ωB97M-V//r2SCAN+rVV10 run on bare (0001) surface of α-Al2O3, reaction Al* + WCl6(g) → [1 W in Al's place, with 3 Cl adsorbed]* + AlCl3(g) at a top Al atom (originally bonded to 3 O), cell area 1.37 nm² (remark: not checked against measurements; the new atom lies far from the old one's site) finished: reaction energy for the conversion step = -3.67 eV
r2SCAN+rVV10 run on clean bixbyite Y2O3(111), reaction Y* + WCl6(g) → [1 W in Y's place, with 3 Cl adsorbed]* + YCl3(g) at a top Y atom (originally bonded to 5 O), cell area 1.94 nm² (remark: not checked against measurements) finished: reaction energy for the conversion step = -7.47 eV